Simulation summary

DFT-r2SCAN predicts that the point defect As_Se (next to 1 Mn, 1 Nb and 2 V) in NbVMnSe₄ (#1) (1 out of 16) (remark: doubtful: the cells may differ in a second way, such as a distortion that only some of them made, so their differences needn't come from the stated change) has a substitution energy E_sub of 0.81 eV. SevenNet-l3i5 (machine-learned potential) gives LiPtSn (#216) an atomic volume of 19.9 A^3/atom.